compound; system; theory; Hirshfeld charge on the CH group [e]; least positive Hirshfeld charge on one C atom that bears no H [e]; most positive Hirshfeld charge on one C atom that bears no H [e]; least positive Hirshfeld charge on one F atom [e]; most positive Hirshfeld charge on one F atom [e]; Hirshfeld spin population on the CH group
gaseous c-C5HF7⁺; doublet, cation of: 1,3,3,4,4,5,5-heptafluorocyclopentene; ωB97X-D3(BJ); 0.30; 0.15; 0.26; -0.03; 0.11; 0.48